DFT results

Within HSE06+D3(BJ), sulphur trioxide (No. 14) (+1.5% shear, axes [001] and [010]) (remark: without LO-TO splitting) is found to have a highest zone-center phonon of 1564 cm⁻¹.
Within PBEsol, NiCuAl2 (P-6m2) is found to have an elastic Debye temperature of 494.4 K.
Within PBEsol, CdScAsSe (No. 160) (remark: without LO-TO splitting) is found to have a highest zone-center phonon of 264 cm⁻¹.
Within HSE06, ordered Ga₀.₅Al₀.₅BN₂ (No. 160) (-1% (0001) biaxial strain) is found to have a calculated smallest direct gap of 4.984 eV.